Computed values

Within r2SCAN meta-GGA, Mg₂TaNb₃N₆ [C2/m, #12] is found to have a bare intraband plasma frequency ħω_p of 1.84 eV, a lowest unscreened intraband plasma energy over electric-field directions of 1.38 eV, an energy of the lowest plasmon mode of 15.59 eV, a plasmonic quality factor −ε1/ε2 at 633 nm of 0.06, a solar-weighted absorptance of an optically thick sample of 44 % and a light transmittance τv of a 10 nm layer of 28 %.
MnNi₆Ir [P4/mmm, #123] was studied in r2SCAN meta-GGA, where its EFG Vzz (Mn) equals -1.05 ×10²¹ V/m², its Mn quadrupolar asymmetry parameter ηQ equals 0.00, its abs(CQ) for Mn equals 8.34 MHz and its highest Mn NQR frequency equals 2.50 MHz.
forsterite (magnesium orthosilicate) [Pnma, #62] was studied in r2SCAN shifted to the HSE06 gap, where its RI (long-wavelength limit) equals 1.63, its high-frequency dielectric constant equals 2.64, its 589 nm refractive index equals 1.64, its Δn (long-wavelength limit) equals 0.022, its birefringence Δn at 589 nm equals 0.023 and its νd equals 78. As measured, Mg2SiO4 (Pnma) has a refractive index of 1.65 (orthorhombic, at 589 nm) and a size of the birefringence of 0.035 (forsterite, at 589 nm, gamma minus alpha).
Within r2SCAN meta-GGA, La₂Pd₃Cu [Pmm2, #25] is found to have a bare intraband plasma frequency ħω_p of 3.51 eV, a lowest unscreened intraband plasma energy over electric-field directions of 3.18 eV, an energy of the lowest plasmon mode of 9.61 eV, a solar-weighted absorptance of an optically thick sample of 47 %, a light transmittance τv of a 10 nm layer of 25 % and a width of the hyperbolic frequency range of 0.00 eV.